Calculated properties

[PBEsol on r²SCAN geometries] W [No. 223], Co dissolved (remark: the same calculation in r2SCAN missed its lab check on differences between solutes): equilibrium vacancy-mechanism diffusion activation energy Q, measured from its lowest-energy site = 6.54 eV
[r2SCAN] Ta [No. 229], Na dissolved (remark: this method missed its lab check on differences between solutes): equilibrium vacancy-mechanism diffusion activation energy Q, measured from its lowest-energy site = 3.48 eV
[PBEsol on r²SCAN geometries] Cu [No. 225], Si dissolved (remark: the same calculation in r2SCAN missed its lab check on differences between solutes): equilibrium vacancy-mechanism diffusion activation energy Q, measured from its lowest-energy site = 1.81 eV
[PBEsol on r²SCAN geometries] Hf [No. 194], Al dissolved (remark: the same calculation in r2SCAN missed its lab check on differences between solutes): equilibrium vacancy-mechanism diffusion activation energy Q, measured from its lowest-energy site = 3.39 eV
[PBEsol on r²SCAN geometries] Re [P63/mmc], dissolved W (remark: the same calculation in r2SCAN missed its lab check on differences between solutes): equilibrium vacancy-mechanism diffusion activation energy Q, measured from its lowest-energy site = 5.16 eV
[r2SCAN] Ru [No. 194], Al dissolved (remark: this method missed its lab check on differences between solutes): equilibrium vacancy-mechanism diffusion activation energy Q, measured from its lowest-energy site = 4.71 eV
[r2SCAN] Mo [No. 229], Si dissolved (remark: this method missed its lab check on differences between solutes): equilibrium vacancy-mechanism diffusion activation energy Q, measured from its lowest-energy site = 4.32 eV
[RPBE on r²SCAN geometries] Ti [No. 194], Co dissolved (remark: the same calculation in r2SCAN missed its lab check on differences between solutes; this route is in doubt): equilibrium vacancy-mechanism diffusion activation energy Q, measured from its lowest-energy site = 2.63 eV
[optB86b-vdW on r²SCAN geometries] Os [No. 194], W dissolved (remark: the same calculation in r2SCAN missed its lab check on differences between solutes): equilibrium vacancy-mechanism diffusion activation energy Q, measured from its lowest-energy site = 6.41 eV
[r2SCAN] Rh [No. 225], Al dissolved (remark: this method missed its lab check on differences between solutes): equilibrium vacancy-mechanism diffusion activation energy Q, measured from its lowest-energy site = 3.49 eV
[PBEsol on r²SCAN geometries] Ir [No. 225], Ti dissolved (remark: the same calculation in r2SCAN missed its lab check on differences between solutes; this route is in doubt): equilibrium vacancy-mechanism diffusion activation energy Q, measured from its lowest-energy site = 4.79 eV